Computed values

Formula; System; Functional; Remark; Result
monoclinic hafnium dioxide; complex of substitutional magnesium on the hafnium site and substitutional titanium on the hafnium site, charge -2, atom: Ti with 7 O at 1.80 to 2.37 Å, part of the defect; DFT-r2SCAN; -; Ti Bader charge q (ground state) 2.29 e
TiN(111), with a full layer of NH in the places of the next N; "surface Ti atom (bonded to 3 N, and to N of the adsorbate; 0.7 Å above the adsorbate-free surface's top heavy atom) beside intact adsorbed NH2, coverage 1.08 per nm²"; r²SCAN on r²SCAN+rVV10 geometries; "an idealized termination; at best metastable, as a reacted form is lower; a bond of the surface opens"; "ground-state q_Bader(Ti) 2.09 e; QTAIM charge of Ti in the presence of the core hole, including the hole's charge 1.73 e"
(001)-oriented anatase TiO₂ after surface hydroxylation (4.7 × 10¹⁴ terminal OH groups/cm²); "surface Ti atom (bonded to 5 O, and to O of the adsorbate; 1.5 Å below the adsorbate-free surface's top heavy atom) beside the adsorbed product of the step O-H* + Ti(OEt)4 → O-Ti(OEt)3* + EtOH, θ = 0.78 nm⁻²"; r²SCAN on r²SCAN+rVV10 geometries; "the real surface's full reconstruction is left out; the product may have lower forms"; "ground-state q_Bader(Ti) 2.32 e; QTAIM charge of Ti in the presence of the core hole, including the hole's charge 2.11 e"
TiN(111)/orthorhombic Hf₀.₅Zr₀.₅O₂/TiN(111) stack; "Ti atom (bonded to 3 N at 2.09 to 2.13 Å and 2 O at 2.11 to 2.27 Å; bonded to the added O; in the electrode's outer plane that the polarization points towards) at interstitial O (1.4 Å outside the electrode's outer plane that the polarization points towards) in a stack"; DFT-r2SCAN; "one small model of the interface; the stack's own moments are left out"; q_Bader(Ti) in the ground state 1.40 e